Calculated properties

crystal, symmetry, case, theory, remark, result
InZnScLu, I4/mmm, -, LDA (VWN), -, electronic DOS in a window of about ±0.4 eV centered on the Fermi energy 0.685 states/eV per atom
Ru2NbHf3, I-4m2, -, HISS, -, electronic DOS in a window of about ±0.4 eV centered on the Fermi energy 0.449 states/eV per atom
Sn2GaMn6Si3, Cmmm, at 4 GPa, PBEsol, -, electronic DOS in a window of about ±0.4 eV centered on the Fermi energy 0.975 states/eV per atom; spin polarization near the Fermi level -36.57 %; highest spin moment of any atom 1.405 μB
Pt9NiMn2, P-3m1, +0.8% biaxial strain in the (0001) plane, r2SCAN, -, electronic DOS in a window of about ±0.4 eV centered on the Fermi energy 0.818 states/eV per atom; spin polarization near the Fermi level -9.27 %; highest spin moment of any atom 4.147 μB; E(ε) − E(0) 2.399 meV per atom; mean biaxial stress (tension positive) 3.043 GPa
ZnCo2Sc3, P4/mmm, -, LDA, -, electronic DOS in a window of about ±0.4 eV centered on the Fermi energy 0.662 states/eV per atom; highest spin moment of any atom 0.000 μB
Al2Ga4N3As3, P-4m2, -, WC, -, electronic DOS in a window of about ±0.4 eV centered on the Fermi energy 0.144 states/eV per atom
Sn8PtIr3, Pm-3m, -, r2SCAN, doubtful, electronic DOS in a window of about ±0.4 eV centered on the Fermi energy 0.318 states/eV per atom; formation energy referenced to the Fm-3m phases of PtSn2 and IrSn2 -24.32 meV per atom
Sn4SSe7, P3m1, on the lattice of Pt4SSe7, r²SCAN+D3(BJ), -, electronic DOS in a window of about ±0.4 eV centered on the Fermi energy 0.098 states/eV per atom